## Hf$_2$Ni$_2$GaBi (P-4m2)
r2SCAN meta-GGA results
elastic-constant Debye temperature T$_D$: 329.8 K

## AgReO$_4$ (I4$_1$cd)
HSE06 hybrid DFT results
remark: doubtful: it relaxed to a cell whose proportions differ from the given one's by over 8%
elastic-constant Debye temperature T$_D$: 130.4 K

## CaNiF$_5$ (Immm)
SevenNet-0 (machine-learned potential) results
remark: doubtful: it relaxed to a cell whose proportions differ from the given one's by over 8%
elastic-constant Debye temperature T$_D$: 371.5 K

## PbGeAs$_2$O$_8$ (C2/m)
DFT (PBEsol) results
elastic-constant Debye temperature T$_D$: 382.7 K

## Sc2YS (R-3m)
r2SCAN meta-GGA results
elastic-constant Debye temperature T$_D$: 313.7 K

## SrPb2Te3 (P-3m1)
vdW-DF2 results
elastic-constant Debye temperature T$_D$: 177.9 K

## perovskite SrNbNO$_2$
PET-MAD-S 1.6 (machine-learned potential) results
elastic-constant Debye temperature T$_D$: 609.0 K

## FeCo$_7$ (Fmmm)
PET-OMat-S (machine-learned potential) results
elastic-constant Debye temperature T$_D$: 474.9 K

## RbCaLuF6 (P-6)
r2SCAN meta-GGA results
elastic-constant Debye temperature T$_D$: 358.8 K

## MgAlAsSe (R3m)
r2SCAN meta-GGA results
elastic-constant Debye temperature T$_D$: 326.0 K

## SrCu2S2 (I4/mmm)
PBEsol+D3 results
elastic-constant Debye temperature T$_D$: 323.8 K

## MgBi$_2$O$_6$ (Cmmm)
MACE-MPA-0 (machine-learned potential) results
elastic-constant Debye temperature T$_D$: 368.9 K